Compound & Symmetry & System & Method & Lattice constant a [Å] & Lattice constant b [Å] & Lattice constant c [Å] & Density [g/cm³] & Mean distance to the nearest neighbour [Å] & Shortest distance from Al to its first shell of neighbours [Å] & experiment \\
\hline
Mg$_{3}$Al$_{2}$N$_{4}$ & C2/c & +3% uniaxial strain along [001] & GGA-PBE & 9.991 & 7.176 & 5.656 & 2.997 & 1.996 & 1.896 & unstrained Mg3Al2N4 (hexagonal): density 3.05 g/cm³ \\